DFT results

AgCaO₂ (Cmme) by r²SCAN -> permittivity at 633 nm (ε1) -0.74